{"compound": "EuHfB2O6", "space_group": "R-3", "method": "r2SCAN+U, with Eu²⁺ and U = 5 eV", "lowest empty 4f level in r2SCAN+U [eV]": 13.1, "energy position of the topmost occupied 4f state from r²SCAN+U [eV]": 2.4}
{"compound": "Eu3BN2Br3", "space_group": "R-3m", "method": "r2SCAN+U, with Eu²⁺ and U = 5 eV", "lowest empty 4f level in r2SCAN+U [eV]": 9.6, "energy position of the topmost occupied 4f state from r²SCAN+U [eV]": -0.7}
{"compound": "EuAuP", "space_group": "P63/mmc", "method": "r2SCAN+U, with Eu²⁺ and U = 5 eV", "lowest empty 4f level in r2SCAN+U [eV]": 8.6, "energy position of the topmost occupied 4f state from r²SCAN+U [eV]": -1.7}
{"compound": "Eu2HBO3", "space_group": "C2/m", "method": "r2SCAN+U, with Eu²⁺ and U = 5 eV", "lowest empty 4f level in r2SCAN+U [eV]": 11.9, "energy position of the topmost occupied 4f state from r²SCAN+U [eV]": 1.5}
{"compound": "EuLi2GeSe4", "space_group": "I-42m", "method": "r2SCAN+U, with Eu²⁺ and U = 5 eV", "lowest empty 4f level in r2SCAN+U [eV]": 10.0, "energy position of the topmost occupied 4f state from r²SCAN+U [eV]": -0.4}
{"compound": "Eu3B2O6", "space_group": "R-3m", "method": "r2SCAN+U, with Eu²⁺ and U = 5 eV", "lowest empty 4f level in r2SCAN+U [eV]": 12.1, "energy position of the topmost occupied 4f state from r²SCAN+U [eV]": 2.0}
{"compound": "EuNaPS4", "space_group": "Ama2", "method": "r2SCAN+U, with Eu²⁺ and U = 5 eV", "lowest empty 4f level in r2SCAN+U [eV]": 10.8, "energy position of the topmost occupied 4f state from r²SCAN+U [eV]": 0.3}
{"compound": "EuSrSe2", "space_group": "P6_3mc", "method": "r2SCAN+U, with Eu²⁺ and U = 5 eV", "lowest empty 4f level in r2SCAN+U [eV]": 9.8, "energy position of the topmost occupied 4f state from r²SCAN+U [eV]": -0.5}
{"compound": "Al2Be3EuO7", "space_group": "P1", "method": "r2SCAN+U, with Eu²⁺ and U = 5 eV", "lowest empty 4f level in r2SCAN+U [eV]": 12.5, "energy position of the topmost occupied 4f state from r²SCAN+U [eV]": 2.1}
{"compound": "EuNaBO3", "space_group": "C2/c", "method": "r2SCAN+U, with Eu²⁺ and U = 5 eV", "lowest empty 4f level in r2SCAN+U [eV]": 12.5, "energy position of the topmost occupied 4f state from r²SCAN+U [eV]": 1.8}
{"compound": "MgEuPBr", "space_group": "R-3m", "method": "r2SCAN+U, with Eu²⁺ and U = 5 eV", "lowest empty 4f level in r2SCAN+U [eV]": 9.8, "energy position of the topmost occupied 4f state from r²SCAN+U [eV]": -0.5}
{"compound": "TlPdEu2", "space_group": "P4/mmm", "method": "r2SCAN+U, with Eu²⁺ and U = 5 eV", "lowest empty 4f level in r2SCAN+U [eV]": 8.7, "energy position of the topmost occupied 4f state from r²SCAN+U [eV]": -1.7}
{"compound": "EuN3F", "space_group": "P4/nmm", "method": "r2SCAN+U, with Eu²⁺ and U = 5 eV", "lowest empty 4f level in r2SCAN+U [eV]": 12.6, "energy position of the topmost occupied 4f state from r²SCAN+U [eV]": 1.7}
{"compound": "rock-salt europium telluride", "space_group": "Fm-3m", "method": "r2SCAN+U, with Eu²⁺ and U = 5 eV", "lowest empty 4f level in r2SCAN+U [eV]": 9.2, "energy position of the topmost occupied 4f state from r²SCAN+U [eV]": -1.1}
{"compound": "AuEuAs", "space_group": "P6_3/mmc", "method": "r2SCAN+U, with Eu²⁺ and U = 5 eV", "lowest empty 4f level in r2SCAN+U [eV]": 8.7, "energy position of the topmost occupied 4f state from r²SCAN+U [eV]": -1.7}
{"compound": "EuSeO3", "space_group": "P-1", "method": "r2SCAN+U, with Eu²⁺ and U = 5 eV", "lowest empty 4f level in r2SCAN+U [eV]": 12.9, "energy position of the topmost occupied 4f state from r²SCAN+U [eV]": 2.2}
{"compound": "CaEu2H6", "space_group": "P-62m", "method": "r2SCAN+U, with Eu²⁺ and U = 5 eV", "lowest empty 4f level in r2SCAN+U [eV]": 11.4, "energy position of the topmost occupied 4f state from r²SCAN+U [eV]": 1.4}
{"compound": "KEuPO4", "space_group": "P21/m", "method": "r2SCAN+U, with Eu²⁺ and U = 5 eV", "lowest empty 4f level in r2SCAN+U [eV]": 13.1, "energy position of the topmost occupied 4f state from r²SCAN+U [eV]": 2.5}
{"compound": "ScCuEuS3", "space_group": "Cmcm", "method": "r2SCAN+U, with Eu²⁺ and U = 5 eV", "lowest empty 4f level in r2SCAN+U [eV]": 9.4, "energy position of the topmost occupied 4f state from r²SCAN+U [eV]": -0.6}
{"compound": "SrEuC2O6", "space_group": "R3m", "method": "r2SCAN+U, with Eu²⁺ and U = 5 eV", "lowest empty 4f level in r2SCAN+U [eV]": 12.8, "energy position of the topmost occupied 4f state from r²SCAN+U [eV]": 1.9}
{"compound": "SnEu3I8", "space_group": "P-3m1", "method": "r2SCAN+U, with Eu²⁺ and U = 5 eV", "lowest empty 4f level in r2SCAN+U [eV]": 10.1, "energy position of the topmost occupied 4f state from r²SCAN+U [eV]": -0.4}
{"compound": "EuPbCl4", "space_group": "P4/mmm", "method": "r2SCAN+U, with Eu²⁺ and U = 5 eV", "lowest empty 4f level in r2SCAN+U [eV]": 11.7, "energy position of the topmost occupied 4f state from r²SCAN+U [eV]": 1.3}
{"compound": "B2 europium selenide", "method": "r2SCAN+U, with Eu²⁺ and U = 5 eV", "lowest empty 4f level in r2SCAN+U [eV]": 8.8, "energy position of the topmost occupied 4f state from r²SCAN+U [eV]": -1.5}
{"compound": "EuGaHF4", "space_group": "P4/nmm", "method": "r2SCAN+U, with Eu²⁺ and U = 5 eV", "lowest empty 4f level in r2SCAN+U [eV]": 14.2, "energy position of the topmost occupied 4f state from r²SCAN+U [eV]": 3.2}